HfO2 [Pca21], Sc on Hf's site next to Ta on Hf's site, charge -1, spin 1/2, about C1 symmetry, nucleus: Hf with 7 O at 2.04 to 2.23 Å, 3.45 Å from the atom with the most spin by HSE06 hybrid DFT (remark: hardly checked against measurements for such a metal; the electron may be partly the host's own; the isotropic part lacks core polarization) => ¹⁷⁷Hf principal hyperfine coupling constant (smallest in magnitude) 16.9 MHz, ¹⁷⁷Hf A-tensor eigenvalue of intermediate magnitude 17.8 MHz, hafnium-177 hyperfine interaction tensor eigenvalue farthest from zero 18.2 MHz